rutile GeO2 (space group P42/mnm), Zn migration by the interstitial mechanism, path: the lowest for long-range travel along one line, charge +2 by r²SCAN (remark: not checked against measurements) -> lowest principal value of the elastic dipole difference, saddle point minus orientation-averaged ground state (positive = expansive) 0.2 eV, intermediate principal value of the saddle-point elastic dipole tensor relative to the orientation-averaged ground state (positive = expansive) 0.2 eV, highest principal value of the activation elastic dipole tensor (saddle point minus orientation-averaged ground state, positive for expansion) 0.7 eV